Computed values

compound, space group, case, functional, magnetic moment of Y (at the transition state) [μB], relaxation volume (at the transition state) [Å³], shortest Y-Ru distance (at the transition state) [Å], shortest Y-Al distance (at the transition state) [Å]
Al3Ru2, I4/mmm, "Y diffusion by exchange with a vacancy, substitutional on the Ru site, paired with V_Ru", DFT-r2SCAN, 0, 18.6, 2.68, 2.76